DFT results

formula; system; method; remark; result
Si on Ta's site in amorphous Ta4N; mean over sites; RPBE on r2SCAN geometries; "not checked against measurements; a learned potential made the glass"; substitution energy (against bulk Si and bulk Ta) 0.10 eV
Ta(CH3O)5 adsorbed on Al-terminated Al3Ta(110); -; RPBE//rev-vdW-DF2; "the same calculation in rev-vdW-DF2 missed its lab check; some starts fell apart, so it may be short-lived"; "adsorption energy (negative if bound) -1.38 eV; formation energy (against Ta(s), CH4(g), H2O(g) and H2(g)) 1.88 eV"